TaRuRhZn (F$\bar{4}$3m, No. 216), (100) surface, top layer a half-occupied layer of TaZn, then RuRh by r2SCAN -> outward displacement of the outermost Ta atoms relative to the slab centre -0.34 Å, outward displacement of the outermost Zn atoms relative to the slab centre -0.02 Å
UCo$_2$P$_2$ (P4/nmm, No. 129) by r2SCAN -> mean atomic volume 14 Å3/atom
Ag$_2$SnSeS$_2$ (Cmc2$_1$, No. 36) by r²SCAN+rVV10 -> nearest-neighbour bond length d(Sn–S) 2.38 Å, nearest-neighbour bond length d(Ag–S) 2.51 Å, nearest-neighbour bond length d(Sn–Se) 2.60 Å
dhcp lanthanum metal (P6$_3$/mmc, No. 194), (10$\bar{1}$0) surface, top layer La, then 2 La by r2SCAN -> outward displacement of the outermost La atoms relative to the slab centre -0.18 Å
B-type terbium pyrosilicate, (01$\bar{1}$) surface, top layer O, then TbO$_2$ by r2SCAN -> outward displacement of the outermost O atoms relative to the slab centre 0.01 Å
La$_2$Zr$_2$O$_7$ (lanthanum zirconium oxide) (C2/m, No. 12), F$_\text{O}$ center, site 2c at 0 0 0.5 by r²SCAN with HSE06 band edges (remark: further charges may be stable) -> unpaired electron count at charge +1 0.00, unpaired electron count at charge 0 1, unpaired electron count at charge -1 0.00
GdAuSn (P6$_3$mc, No. 186), (10$\bar{1}$0) surface, top layer a half-occupied layer of Gd, then AuSn by r2SCAN -> WF 2.6 eV
ferroelectric lithium metaniobate, Zr$_\text{Li}$ center by r²SCAN with HSE06 band edges (remark: further charges may be stable) -> unpaired electron count at charge +3 0.00, unpaired electron count at charge +2 1